Compound & Space group & Theory & Result \\
\hline
TiNb3Ir4 & P4/mmm, tetragonal & PBEsol with spin–orbit coupling & plasma energy ħω_p 5.7 eV; ⟨v_F²⟩^(1/2) 0.50 ×10⁶ m/s; density of states at the Fermi level for both spins 0.78 per eV per atom; electron–phonon coupling constant λ 0.97; transport electron-phonon coupling constant 1.04; phonon energy at which the cumulative transport electron-phonon coupling reaches half its total 12 meV \\
Sr2Ir & Fm-3m, cubic & PBEsol with spin–orbit coupling & plasma energy ħω_p 3.4 eV; ⟨v_F²⟩^(1/2) 0.35 ×10⁶ m/s; density of states at the Fermi level for both spins 1.08 per eV per atom; electron–phonon coupling constant λ 0.39; transport electron-phonon coupling constant 0.37; phonon energy at which the cumulative transport electron-phonon coupling reaches half its total 7.3 meV \\
hexagonal Laves phase zirconium dialuminide & - & r²SCAN & plasma frequency along the a axis 1.9 eV; plasma energy along the c axis 2.5 eV \\
YNi4As2 & P42/mnm & r²SCAN & plasma frequency along the a axis 2.4 eV; plasma energy along the c axis 3.6 eV \\
Ca2Pd2Ge & Fdd2 & r²SCAN & plasma frequency along the a axis 1.9 eV; plasma frequency along the b axis 2.3 eV; plasma energy along the c axis 0.97 eV \\
Nb2C & Pnma & r²SCAN & plasma frequency along the a axis 2.1 eV; plasma frequency along the b axis 2.1 eV; plasma energy along the c axis 2.5 eV \\
Mo3Sb7 & Im-3m & PBEsol with spin–orbit coupling & plasma energy ħω_p 2.0 eV; ⟨v_F²⟩^(1/2) 0.18 ×10⁶ m/s; ω_log 14 meV; coupling-weighted RMS phonon energy 16 meV; EPC constant λ × second moment of the phonon energy ⟨ω²⟩ 240 meV²; phonon energy at 50% of the integrated e-ph coupling strength λ 14 meV \\
CaNiGe2 & Cmcm, orthorhombic & r²SCAN & plasma energy ħω_p 4.9 eV; ⟨v_F²⟩^(1/2) 0.63 ×10⁶ m/s; density of states at the Fermi level for both spins 0.42 per eV per atom; electron–phonon coupling constant λ 0.43; transport electron-phonon coupling constant 0.46; phonon energy at which the cumulative transport electron-phonon coupling reaches half its total 13 meV \\
La2MgGa7 & P-4m2 & r²SCAN & plasma frequency along the a axis 4.2 eV; plasma energy along the c axis 4.3 eV \\
Nb8Ge & Fmmm, orthorhombic & r²SCAN & plasma energy ħω_p 3.6 eV; ⟨v_F²⟩^(1/2) 0.34 ×10⁶ m/s; density of states at the Fermi level for both spins 0.76 per eV per atom; electron–phonon coupling constant λ 0.83; transport electron-phonon coupling constant 0.82; phonon energy at which the cumulative transport electron-phonon coupling reaches half its total 15 meV \\
Sc2Se & Cmcm, orthorhombic & r²SCAN & plasma energy ħω_p 2.4 eV; ⟨v_F²⟩^(1/2) 0.27 ×10⁶ m/s; ω_log 18 meV; coupling-weighted RMS phonon energy 20 meV; EPC constant λ × second moment of the phonon energy ⟨ω²⟩ 120 meV²; phonon energy at 50% of the integrated e-ph coupling strength λ 19 meV \\
Ba3GaAlGe2 & Imm2, orthorhombic & r²SCAN & plasma energy ħω_p 2.1 eV; ⟨v_F²⟩^(1/2) 0.39 ×10⁶ m/s; ω_log 11 meV; coupling-weighted RMS phonon energy 14 meV; EPC constant λ × second moment of the phonon energy ⟨ω²⟩ 71 meV²; phonon energy at 50% of the integrated e-ph coupling strength λ 11 meV \\
L12 ScGa3 & Pm-3m & r²SCAN & plasma energy ħω_p 7.1 eV; ⟨v_F²⟩^(1/2) 0.85 ×10⁶ m/s; ω_log 17 meV; coupling-weighted RMS phonon energy 20 meV; EPC constant λ × second moment of the phonon energy ⟨ω²⟩ 230 meV²; phonon energy at 50% of the integrated e-ph coupling strength λ 17 meV \\
Sc3Mg4Al & Immm, orthorhombic & r²SCAN & plasma frequency along the a axis 3.6 eV; plasma frequency along the b axis 3.4 eV; plasma energy along the c axis 2.8 eV \\
LaMgPd & P-62m, hexagonal & r²SCAN & plasma energy ħω_p 3.1 eV; ⟨v_F²⟩^(1/2) 0.34 ×10⁶ m/s; ω_log 9.6 meV; coupling-weighted RMS phonon energy 12 meV; EPC constant λ × second moment of the phonon energy ⟨ω²⟩ 85 meV²; phonon energy at 50% of the integrated e-ph coupling strength λ 9.5 meV \\
YScPt2Ga2 & P-3m1, trigonal & PBEsol with spin–orbit coupling & plasma energy ħω_p 4.7 eV; ⟨v_F²⟩^(1/2) 0.58 ×10⁶ m/s; ω_log 7.3 meV; coupling-weighted RMS phonon energy 12 meV; EPC constant λ × second moment of the phonon energy ⟨ω²⟩ 92 meV²; phonon energy at 50% of the integrated e-ph coupling strength λ 7.9 meV \\
τ-boride Zr2Ni21B6 & - & r²SCAN & plasma energy ħω_p 3.1 eV; ⟨v_F²⟩^(1/2) 0.23 ×10⁶ m/s; density of states at the Fermi level for both spins 0.70 per eV per atom; electron–phonon coupling constant λ 0.25; transport electron-phonon coupling constant 0.25; phonon energy at which the cumulative transport electron-phonon coupling reaches half its total 22 meV \\
IrPdB & Fdd2, orthorhombic & r²SCAN & plasma frequency along the a axis 3.7 eV; plasma frequency along the b axis 2.7 eV; plasma energy along the c axis 3.5 eV \\
hcp rhenium & - & PBEsol with spin–orbit coupling & plasma energy ħω_p 6.4 eV; ⟨v_F²⟩^(1/2) 0.59 ×10⁶ m/s; ω_log 17 meV; coupling-weighted RMS phonon energy 18 meV; EPC constant λ × second moment of the phonon energy ⟨ω²⟩ 160 meV²; phonon energy at 50% of the integrated e-ph coupling strength λ 16 meV \\
Pr3Zn11 & Immm & r²SCAN & plasma energy ħω_p 3.3 eV; ⟨v_F²⟩^(1/2) 0.44 ×10⁶ m/s; ω_log 9.5 meV; coupling-weighted RMS phonon energy 12 meV; EPC constant λ × second moment of the phonon energy ⟨ω²⟩ 87 meV²; phonon energy at 50% of the integrated e-ph coupling strength λ 10 meV \\
NiRu3Al4 & Pmmm, orthorhombic & r²SCAN & plasma energy ħω_p 5.4 eV; ⟨v_F²⟩^(1/2) 0.53 ×10⁶ m/s; ω_log 23 meV; coupling-weighted RMS phonon energy 27 meV; EPC constant λ × second moment of the phonon energy ⟨ω²⟩ 170 meV²; phonon energy at 50% of the integrated e-ph coupling strength λ 22 meV \\
Mg4Ir7As6 & Im-3m & PBEsol with spin–orbit coupling & plasma energy ħω_p 2.2 eV; ⟨v_F²⟩^(1/2) 0.36 ×10⁶ m/s; density of states at the Fermi level for both spins 0.23 per eV per atom; electron–phonon coupling constant λ 0.36; transport electron-phonon coupling constant 0.37; phonon energy at which the cumulative transport electron-phonon coupling reaches half its total 13 meV \\
PtSi2 & Pnnm, orthorhombic & PBEsol with spin–orbit coupling & plasma energy ħω_p 3.9 eV; ⟨v_F²⟩^(1/2) 0.51 ×10⁶ m/s; density of states at the Fermi level for both spins 0.35 per eV per atom; electron–phonon coupling constant λ 0.38; transport electron-phonon coupling constant 0.38; phonon energy at which the cumulative transport electron-phonon coupling reaches half its total 19 meV \\
GdPd2Si2 & I4/mmm, tetragonal & PBEsol & plasma frequency per spin channel 3.3 eV; Fermi-level DOS for each spin direction 0.25 per eV per atom; λep in each spin channel 0.38; transport e-ph coupling strength for each spin direction 0.40 \\
Sc3As2S & P-3m1, trigonal & r²SCAN & plasma energy ħω_p 4.3 eV; ⟨v_F²⟩^(1/2) 0.69 ×10⁶ m/s; ω_log 24 meV; coupling-weighted RMS phonon energy 26 meV; EPC constant λ × second moment of the phonon energy ⟨ω²⟩ 170 meV²; phonon energy at 50% of the integrated e-ph coupling strength λ 27 meV \\
TiW3 & Immm & r²SCAN & plasma frequency along the a axis 6.3 eV; plasma frequency along the b axis 6.0 eV; plasma energy along the c axis 4.8 eV \\
Y4PtGa12 & Im-3m, cubic & r²SCAN & plasma energy ħω_p 3.6 eV; ⟨v_F²⟩^(1/2) 0.64 ×10⁶ m/s; ω_log 14 meV; coupling-weighted RMS phonon energy 17 meV; EPC constant λ × second moment of the phonon energy ⟨ω²⟩ 96 meV²; phonon energy at 50% of the integrated e-ph coupling strength λ 16 meV \\
nickel monophosphide & Cmc2_1, orthorhombic & r²SCAN & plasma energy ħω_p 2.7 eV; ⟨v_F²⟩^(1/2) 0.32 ×10⁶ m/s; density of states at the Fermi level for both spins 0.34 per eV per atom; electron–phonon coupling constant λ 0.29; transport electron-phonon coupling constant 0.32; phonon energy at which the cumulative transport electron-phonon coupling reaches half its total 21 meV \\
Ti7SiN8 & Fm-3m & r²SCAN & plasma energy ħω_p 5.4 eV; ⟨v_F²⟩^(1/2) 0.46 ×10⁶ m/s; density of states at the Fermi level for both spins 0.48 per eV per atom; electron–phonon coupling constant λ 0.80; transport electron-phonon coupling constant 0.98; phonon energy at which the cumulative transport electron-phonon coupling reaches half its total 25 meV \\
neodymium diantimonide & Cmce, orthorhombic & r²SCAN & plasma energy ħω_p 3.9 eV; ⟨v_F²⟩^(1/2) 0.79 ×10⁶ m/s; density of states at the Fermi level for both spins 0.28 per eV per atom; electron–phonon coupling constant λ 0.34; transport electron-phonon coupling constant 0.57; phonon energy at which the cumulative transport electron-phonon coupling reaches half its total 10 meV \\
Ti4CO & I4_1md, tetragonal & r²SCAN & plasma energy ħω_p 2.7 eV; ⟨v_F²⟩^(1/2) 0.31 ×10⁶ m/s; density of states at the Fermi level for both spins 0.38 per eV per atom; electron–phonon coupling constant λ 0.26; transport electron-phonon coupling constant 0.29; phonon energy at which the cumulative transport electron-phonon coupling reaches half its total 31 meV \\
Fe3Ni20B6 & Fm-3m & PBEsol & Drude plasma energy ħω_p in the majority-spin channel 2.5 eV; density of states at the Fermi energy in the majority spin channel 0.22 per eV per atom; λep for majority-spin carriers 0.16; transport e-ph coupling strength of majority-spin electrons 0.16; minority-spin plasma energy 1.6 eV; density of states at the Fermi energy in the minority spin channel 0.37 per eV per atom \\